When V_O–2F complex near the interface of a-Al2O3 on a-InGaZnO4 (in the amorphous InGaZnO4, 2.4 Å away from interface 1) is calculated with r2SCAN (remark: one site in one model; a nearby site is lower; a lower state of another sort isn't counted; a lower structure may be missing; includes a wider rearrangement of the stack; not checked against measurements), the Eb (positive = bound) vs. 2 isolated interstitial F atoms 6.3 Å into a-InGaZnO4, EF at the CBM of a-InGaZnO4 is 2.46 eV.